Q: What does r2SCAN+rVV10 give for dicarbonyl(cyclopentadienyl)(ethyl)ruthenium adsorbed on a full inhibitor layer of (dimethylamino)trimethylsilane (bound by SiMe3(NMe2) + H* → SiC3H9* + C2H7N; 2.8 per nm²), less one molecule per cell, on amorphous SiO2 with 4.1 OH/nm² (1.45 nm² cell) (remark: one patch of a glass that a learned potential made; the slab has a lower form)?
A: The closest approach of the molecule's H to any surface O atom is 2.30 Å, the z(Ru, precursor) − z(top heavy atom, undisturbed layer) is 1.5 Å and the Bader net charge of the adsorbate is -0.01 e.